compound & space group & case & theory & remark & result & expt. \\
\hline
CdS & P63mc & - & r2SCAN and r2SCAN+rVV10 & - & electronic permittivity 5.44; ionic permittivity 3.37; refractive index 2.33; birefringence 0.005; reflectance below the gap 0.160; electronic polarisability 7.13 Å³ per formula unit & CdS (hexagonal, P63mc): size of the birefringence 0.023 (at 589 nm); CdS (wurtzite, P63mc): electronic permittivity 5.2 (averaged), refractive index 2.506 (at 589 nm, 293 K) \\
P1 Ru1 Ta1 & Pnma & - & r2SCAN + SOC & The undoped crystal's own electrons and holes change the coefficient by 10 μV/K or more up to 10²¹ per cm³ at 300 K, up to 10²¹ at 600 K and up to 10²¹ at 900 K, and the second set's often at heavier doping and lower temperature too. Those values, of which some even have their sign reversed, hang on the overlap, and on giving electrons and holes the same relaxation time. r2SCAN can close a real gap. HSE06 gives these bands no gap & undoped Seebeck coefficient (c, 300 K) 19 μV/K; undoped Seebeck coefficient (c, 600 K) 25 μV/K; undoped Seebeck coefficient (c, 900 K) 26 μV/K & - \\
F6 Mg1 Pd1 & P-31c & p-type conduction & r2SCAN + SOC & The holes are so heavy that they may hop rather than move in bands, which the calculation assumes & Seebeck coefficient at 600 K (doping 1e+18 per cm³) 829 μV/K; Seebeck coefficient at 600 K (doping 1e+19 per cm³) 631 μV/K; Seebeck coefficient at 600 K (doping 1e+20 per cm³) 432 μV/K; Seebeck coefficient at 600 K (doping 1e+21 per cm³) 232 μV/K & - \\
As1 Ba1 S4 Tl1 & P21/m & - & r2SCAN+rVV10 & - & rms displacement at 298 K (As, a) 0.127 Å; rms displacement at 298 K (As, b) 0.113 Å; rms displacement at 298 K (As, c) 0.131 Å; rms displacement at 298 K (S, a) 0.149 Å; rms displacement at 298 K (S, b) 0.143 Å; rms displacement at 298 K (S, c) 0.145 Å & - \\
Ca1 S5 Sr4 & I4/mmm & n-type carriers & HSE06 + SOC & - & highest power factor over relaxation time (300 K) 10 ×10¹⁰ W/(m K² s); highest power factor over relaxation time (600 K) 24 ×10¹⁰ W/(m K² s); highest power factor over relaxation time (900 K) 43 ×10¹⁰ W/(m K² s) & - \\
Ga3AlN4 & Pm & - & r2SCAN meta-GGA & - & vibrational free energy (50 K) 83 meV/atom; vibrational free energy (100 K) 83 meV/atom; vibrational free energy (200 K) 77 meV/atom; vibrational free energy (298 K) 65 meV/atom; vibrational free energy (600 K) -4 meV/atom; vibrational free energy (1000 K) -148 meV/atom & - \\
Tl2MnGeTe4 & I-42m & - & r2SCAN+rVV10 & - & rms displacement at 298 K (Tl, c) 0.174 Å; rms displacement at 298 K (Tl, perpendicular to c) 0.214 Å; rms displacement at 298 K (Mn, c) 0.116 Å; rms displacement at 298 K (Mn, perpendicular to c) 0.174 Å; rms displacement at 298 K (Ge, c) 0.110 Å; rms displacement at 298 K (Ge, perpendicular to c) 0.133 Å & - \\
Ag1 Au1 Ba1 Se4 Sn1 & C2 & T = 300 K & r2SCAN+rVV10 & - & median free path (heat carriers) 17 nm; median speed (heat carriers) 1.3 km/s; median lifetime (heat carriers) 12 ps & - \\